Simulation summary

wolframite-type manganese tungstate, start: HSE06 / spin-polarised G0W0 from HSE06 / height of the lowest empty d state above the conduction band bottom from one-shot GW on top of HSE06: 0.00 eV
Al<sub>3</sub>MoO<sub>6</sub> (space group R3), start: HSE06 / spin-polarised G0W0 from HSE06 / height of the lowest empty d state above the conduction band bottom from one-shot GW on top of HSE06: 0.00 eV
Ti2O3 (space group Immm), start: HSE06 / spin-polarised G0W0 from HSE06 / height of the lowest empty d state above the conduction band bottom from one-shot GW on top of HSE06: 0.00 eV
NbWO<sub>5</sub> (space group C2/c), start: HSE06 / spin-polarised G0W0 from HSE06 / height of the lowest empty d state above the conduction band bottom from one-shot GW on top of HSE06: 0.00 eV
WSi<sub>2</sub>O<sub>6</sub> (space group C2/c), start: HSE06 / spin-polarised G0W0 from HSE06 / height of the lowest empty d state above the conduction band bottom from one-shot GW on top of HSE06: 0.00 eV